Task: estimate the r2SCAN result for K2ZnGe2O6 in C2221.
Answer: modulus of rigidity (G) 23 GPa and E 60 GPa